First-principles data

formula  symmetry  experiment  functional  remark  result
BiSbSe3  No. 160  -  PBE+D3(BJ)  -  shear modulus (Hill average) 25.58 GPa; Young's modulus (Hill average) 63.48 GPa; elastic constant C11 90.01 GPa; elastic constant C12 24.89 GPa; elastic constant C13 25.94 GPa; elastic constant C33 48.64 GPa
CaO6SrZr2  No. 25  -  SevenNet-l3i5 (machine-learned potential)  -  shear modulus (Hill average) 47.36 GPa; Young's modulus (Hill average) 125.2 GPa; Poisson's ratio (Hill average) 0.322; longitudinal speed of sound in a polycrystal 6.299 km/s; transverse speed of sound in a polycrystal 3.231 km/s; elastic Debye temperature 438.2 K
ordered In0.5Ga0.5Se  No. 160  -  MACE-MPA-0+D3(BJ) (machine-learned potential)  -  shear modulus (Hill average) 19.90 GPa; Young's modulus (Hill average) 49.94 GPa; elastic constant C11 77.94 GPa; elastic constant C12 26.84 GPa; elastic constant C13 12.48 GPa; elastic constant C33 54.55 GPa
InAlAsBi  Pm  -  r2SCAN  -  shear modulus (Hill average) 26.13 GPa; Young's modulus (Hill average) 66.81 GPa; Poisson's ratio (Hill average) 0.278; longitudinal speed of sound in a polycrystal 3.803 km/s; transverse speed of sound in a polycrystal 2.108 km/s; elastic Debye temperature 224.9 K
CGe2Pb  No. 160  -  MACE-MPA-0 (machine-learned potential)  -  shear modulus (Hill average) 23.41 GPa; Young's modulus (Hill average) 61.57 GPa; elastic constant C11 91.28 GPa; elastic constant C12 43.64 GPa; elastic constant C13 32.31 GPa; elastic constant C33 99.57 GPa
CuScZn  No. 63  -  PET-OMat-S (machine-learned potential)  -  shear modulus (Hill average) 37.70 GPa; Young's modulus (Hill average) 99.11 GPa; Poisson's ratio (Hill average) 0.315; longitudinal speed of sound in a polycrystal 4.871 km/s; transverse speed of sound in a polycrystal 2.534 km/s; elastic Debye temperature 332.3 K
ordered SbTe0.5Se0.5  No. 166  -  SevenNet-0 (machine-learned potential)  doubtful: it relaxed to a cell whose proportions differ from the given one's by over 8%  shear modulus (Hill average) 8.87 GPa; Young's modulus (Hill average) 25.11 GPa; elastic constant C11 62.94 GPa; elastic constant C12 37.32 GPa; elastic constant C13 49.03 GPa; elastic constant C33 51.96 GPa
zincblende Si0.5Ge0.5  -  -  PBEsol  -  shear modulus (Hill average) 56.32 GPa; Young's modulus (Hill average) 137.4 GPa; energy relative to the R3 structure -4.79 meV/atom
ordered Ta0.125Nb0.875P  No. 42  -  MACE-MPA-0 (machine-learned potential)  -  shear modulus (Hill average) 114.3 GPa; Young's modulus (Hill average) 287.3 GPa; Poisson's ratio (Hill average) 0.257; longitudinal speed of sound in a polycrystal 6.955 km/s; transverse speed of sound in a polycrystal 3.976 km/s; elastic Debye temperature 527.6 K
LiMn2InTe4  I-42m  -  MACE-MPA-0 (machine-learned potential)  -  shear modulus (Hill average) 10.60 GPa; Young's modulus (Hill average) 28.49 GPa; Poisson's ratio (Hill average) 0.344; longitudinal speed of sound in a polycrystal 3.095 km/s; transverse speed of sound in a polycrystal 1.510 km/s; elastic Debye temperature 157.2 K
C2MoV  No. 123  -  PET-MAD-S 1.6 (machine-learned potential)  -  shear modulus (Hill average) 141.0 GPa; Young's modulus (Hill average) 360.8 GPa; elastic constant C11 440.7 GPa; elastic constant C12 262.8 GPa; elastic constant C13 119.7 GPa; elastic constant C33 566.7 GPa
AlGeNi2  No. 225  -  PET-OMat-S (machine-learned potential)  -  shear modulus (Hill average) 38.87 GPa; Young's modulus (Hill average) 107.3 GPa; elastic constant C11 173.8 GPa; elastic constant C12 138.3 GPa; elastic constant C44 65.18 GPa; Poisson's ratio (Hill average) 0.381
AsCaPZn2  No. 10  -  PET-MAD-S 1.6 (machine-learned potential)  -  shear modulus (Hill average) 25.77 GPa; Young's modulus (Hill average) 67.39 GPa; Poisson's ratio (Hill average) 0.308; longitudinal speed of sound in a polycrystal 4.667 km/s; transverse speed of sound in a polycrystal 2.460 km/s; elastic Debye temperature 294.1 K
GaInAsBi  Pmm2  -  PET-OMat-S (machine-learned potential)  -  shear modulus (Hill average) 18.64 GPa; Young's modulus (Hill average) 48.33 GPa
Al3CuNiRu  No. 156  -  MACE-MPA-0 (machine-learned potential)  -  shear modulus (Hill average) 58.42 GPa; Young's modulus (Hill average) 156.7 GPa; elastic constant C11 278.9 GPa; elastic constant C12 121.8 GPa; elastic constant C13 91.93 GPa; elastic constant C33 307.6 GPa
NbW6  No. 69  -  GFN1-xTB (tight binding)  -  shear modulus (Hill average) 134.3 GPa; Young's modulus (Hill average) 347.4 GPa; Poisson's ratio (Hill average) 0.294; longitudinal speed of sound in a polycrystal 5.236 km/s; transverse speed of sound in a polycrystal 2.830 km/s; elastic Debye temperature 366.3 K
zincblende MgSe  No. 216  -  PBEsol+D3(BJ)  -  shear modulus (Hill average) 14.81 GPa; Young's modulus (Hill average) 40.52 GPa; elastic constant C11 62.05 GPa; elastic constant C12 45.69 GPa; elastic constant C44 22.03 GPa
BiGa2LaO6  No. 123  -  SevenNet-l3i5 (machine-learned potential)  -  shear modulus (Hill average) 84.68 GPa; Young's modulus (Hill average) 220.1 GPa; elastic constant C11 274.7 GPa; elastic constant C12 138.8 GPa; elastic constant C13 133.2 GPa; elastic constant C33 286.6 GPa
AsIn3P2  No. 44  -  PBEsol  -  shear modulus (Hill average) 30.31 GPa; Young's modulus (Hill average) 78.32 GPa; Poisson's ratio (Hill average) 0.292; Vickers hardness (empirical estimate) 4.577 GPa; longitudinal speed of sound in a polycrystal 4.513 km/s
B1 GaN  -  GaN (P63mc): shear modulus = 118 GPa, Young's modulus = 308 GPa (single crystal)  WC  -  shear modulus (Hill average) 172.0 GPa; Young's modulus (Hill average) 420.2 GPa; elastic constant C11 418.2 GPa; elastic constant C12 168.1 GPa; elastic constant C44 212.9 GPa
K2OsMoO6  P4/mmm  -  PET-OMat-S (machine-learned potential)  -  shear modulus (Hill average) 105.9 GPa; Young's modulus (Hill average) 264.3 GPa; elastic constant C11 352.7 GPa; elastic constant C12 94.37 GPa; elastic constant C13 74.94 GPa; elastic constant C33 375.4 GPa
TaMoCo6  P4/mmm  -  PET-OMat-S (machine-learned potential)  -  shear modulus (Hill average) 120.3 GPa; Young's modulus (Hill average) 305.6 GPa; elastic constant C11 404.6 GPa; elastic constant C12 87.22 GPa; elastic constant C13 171.2 GPa; elastic constant C33 325.7 GPa
AlNZr2 MAX phase  -  -  PET-OMat-S (machine-learned potential)  -  shear modulus (Hill average) 83.43 GPa; Young's modulus (Hill average) 205.4 GPa; elastic constant C11 234.7 GPa; elastic constant C12 75.95 GPa; elastic constant C13 76.87 GPa; elastic constant C33 218.0 GPa
As2Ga8P3Sb3  No. 6  -  SevenNet-0 (machine-learned potential)  -  shear modulus (Hill average) 21.00 GPa; Young's modulus (Hill average) 55.65 GPa